Within r2SCAN, FeNiPt6 (P4/mmm) is found to have a density of states at the Fermi level of 0.92 per eV per atom.

Ru₃Y₃Ce (#160) was studied in r2SCAN, where its density of states at the Fermi level equals 0.52 per eV per atom.